According to r2SCAN, TaN (tantalum nitride) (P6̄m2) (WC structure, sheared on the (112̄2) plane in the [112̄3̄] direction, all other stresses zero) has a length of the most stretched Ta–N bond at 0% shear strain of 2.226 angstrom, a length of the most stretched Ta–N bond at 1.4% shear strain of 2.228 angstrom, a length of the most stretched Ta–N bond at 3.5% shear strain of 2.232 angstrom, a length of the most stretched Ta–N bond at 7% shear strain of 2.243 angstrom, a length of the most stretched Ta–N bond at 10.5% shear strain of 2.259 angstrom and a length of the most stretched Ta–N bond at 14% shear strain of 2.280 angstrom.